Simulation summary

Compound & Symmetry & Functional & ⟨V$_{Bader}$⟩(Pt) [Å3] & ⟨V$_{Bader}$⟩(Rh) [Å3] & ⟨V$_{Bader}$⟩(In) [Å3] \\
\hline
Pt-Rh-In compound Pt$_{2}$RhIn & #119 & DFT (r2SCAN) & 17.6 & 15.3 & 13.2 \\